Simulation summary

compound & space group & case & functional & mean density of states in a window of roughly ±0.4 eV centred on EF [states/eV per atom] \\
\hline
rhombohedral Ca4CdSnPb & R3m & (1,1) superlattice & WC & 0.263 \\